First-principles data

1. ScZr₂Au₂ [I4/mmm]: r2SCAN theoretical bandgap energy 0.0 eV